We ran PBEsol on CSi$_5$ (P2/m) and found that its G$_{Hill}$ is 63.95 GPa, its Hill-averaged Young's modulus is 159.5 GPa, its Poisson's ratio (Voigt–Reuss–Hill average) is 0.247, its empirically estimated Vickers hardness is 9.656 GPa, its longitudinal sound velocity v$_l$ (polycrystalline) is 8.574 km/s and its transverse acoustic velocity v$_T$ in polycrystalline form is 4.971 km/s.
When Ti$_2$Pt (I4/mmm) is calculated with PET-OMat-S (machine-learned potential), the E$_{form}$ is -0.70 eV atom⁻¹.
When Y$_2$Mn$_2$IrRuGe$_4$ (C222) is calculated with HSE06, the calculated electronic band gap is 0.00 eV.
When Ca3Ga3Si2TaO14 (P321) is calculated with PBEsol, the E$_{form}$ is -2.72 eV atom⁻¹.